Task: estimate the SevenNet-l3i5 (machine-learned potential) result for Y₄CoIrPd (space group P2/m, No. 10).
Answer: Voigt–Reuss–Hill shear modulus 19.87 GPa, VRH Young's modulus 54.79 GPa, Hill-averaged Poisson ratio 0.379, longitudinal sound speed in the polycrystalline material 3.737 km/s, vt (polycrystal) 1.649 km/s and Debye temperature from elastic wave velocities 194.4 K

Q: What does MACE-MPA-0+D3(BJ) (machine-learned potential) give for MgSnAs2O8 (space group C2/m)?
A: The Voigt–Reuss–Hill shear modulus is 49.15 GPa, the VRH Young's modulus is 120.5 GPa, the Hill-averaged Poisson ratio is 0.226, the longitudinal sound speed in the polycrystalline material is 5.465 km/s, the vt (polycrystal) is 3.251 km/s and the Debye temperature from elastic wave velocities is 461.5 K.

Q: What does SevenNet-0 (machine-learned potential) give for MgNi₅ (space group Cmmm, No. 65)?
A: The Voigt–Reuss–Hill shear modulus is 55.10 GPa, the VRH Young's modulus is 147.9 GPa, the Hill-averaged Poisson ratio is 0.342, the longitudinal sound speed in the polycrystalline material is 5.508 km/s, the vt (polycrystal) is 2.697 km/s and the Debye temperature from elastic wave velocities is 398.3 K.

Task: estimate the SevenNet-l3i5 (machine-learned potential) result for SmCo₃B (space group Pm3̄m, No. 221) (at the lattice parameters of SmRh₃B).
Answer: Voigt–Reuss–Hill shear modulus 22.18 GPa, VRH Young's modulus 56.42 GPa, elastic constant C11 93.63 GPa, elastic constant C12 15.09 GPa, elastic constant C44 14.83 GPa and Hill-averaged Poisson ratio 0.272